Simulation summary

SiGe (F-43m) with S on 6.25% of the Ge sites (1.5×10²¹ cm⁻³), ordered alloy, periodic array of neutral dopants, at the undoped r2SCAN lattice, no spin-orbit coupling / HSE06 on r2SCAN geometries (remark: not checked against measurements; its carriers are neither clearly free nor bound) / L-valley offset from the conduction band edge in the undoped material: 0.426 eV
GaSb (F-43m) with B on 3.12% of the Ga sites (5.5×10²⁰ cm⁻³), periodic array of neutral dopants, at the undoped r2SCAN+rVV10 lattice, no spin-orbit coupling / DFT-r2SCAN (remark: not checked against measurements) / L-valley offset from the conduction band edge in the undoped material: 0.194 eV / doping-induced shift of the L valley relative to the conduction band edge: 0.027 eV / position of the conduction band's Δ minimum (k = 0.81 ΓX) with respect to E<sub>c</sub> before doping: 0.557 eV / change in E<sub>valley</sub> − E<sub>c</sub> on doping for the conduction valley at k = 0.81 ΓX: 0.054 eV